Simulation summary

Within GGA-PBE, the (11-20) face of ZnHfSb2 (space group R3m, #160) (d_slab = 9.0 Å) is found to have a WF of 4.54 eV. The (11-20) surface of AuGaSTe (space group R3m) (8.5 Å film) was studied in GGA-PBE, where its mean nearest-neighbour distance equals 2.390 Å, its z_max − z_min of the slab's atomic positions equals 7.172 Å and its minimum interatomic distance equals 2.262 Å. Within GGA-PBEsol, YNbN2S (space group P-6m2, #187) is found to have a cell parameter a of 3.637 Å, a cell length c of 12.63 Å, a volumetric mass density of 5.553 g/cm^3, a mean nearest-neighbour distance of 2.181 Å and a minimum interatomic distance of 1.889 Å. The (100) face of LaGeSn (space group I-4m2, #119) (d_slab = 8.7 Å) was studied in GGA-PBE, where its theoretical VBM–CBM gap equals 0.00 eV. Within DFT-LDA, the (100) face of Ni2GaAs (space group Pmn21, #31) (d_slab = 5.2 Å) is found to have a near-Fermi-level density of states (DOS, window half-width ≈ 0.2 eV) of 0.644 states/eV per atom. A nanosheet of ordered Sb2S1.5Se1.5 (space group P2/m, #10) (1 layer thick) was studied in DFT-LDA, where its ionisation energy equals 5.57 eV. Zn4HfSnO8 (space group F-43m) was studied in GGA-PBE, where its bulk modulus B equals 153 GPa. Within MS2, ordered Al0.25Ga0.75P (space group P-43m, #215) is found to have a theoretical VBM–CBM gap of 1.98 eV. Cd2SeTe (space group R3m) was studied in HSE06@PBE, where its theoretical VBM–CBM gap equals 0.91 eV. Within GGA-PBE, ordered Ta0.75Nb0.25P (space group C2, #5) is found to have a mean interatomic distance between niobium and its 6 nearest neighbouring atoms of 2.542 Å and a mean interatomic distance between tantalum and its 6 nearest neighbouring atoms of 2.540 Å. Within WC, SnSi2 (space group Imm2, #44) (remark: doubtful: it includes the strain energy of another functional's geometry) is found to have an enthalpy of formation of 0.11 eV per atom. CuPt-ordered GaAs0.5Sb0.5 (space group R3m, #160) was studied in r²SCAN (remark: doubtful), where its near-Fermi-level density of states (DOS, window half-width ≈ 0.2 eV) equals 0.010 states/eV per atom. RuCoNi (space group P3m1, #156) was studied in MACE-MPA-0 (machine-learned potential), where its average volume per atom equals 12.2 Å³ per atom. Within GGA-PBEsol, the (100) face of TiSi2-type TiGe2 (d_slab = 6.2 Å) is found to have a near-Fermi-level density of states (DOS, window half-width ≈ 0.2 eV) of 0.876 states/eV per atom. Within SevenNet-0 (machine-learned potential), the (001) face of Al4SiO8 (space group C2/m, #12) (d_slab = 22.3 Å) is found to have a surface energy per unit area of 1.57 J m-2. The (10-10) face of Al2NP (space group R-3m, #166) (d_slab = 4.6 Å) was studied in r²SCAN (remark: doubtful: it includes the strain energy of another functional's geometry), where its surface energy per unit area equals 0.57 J m-2.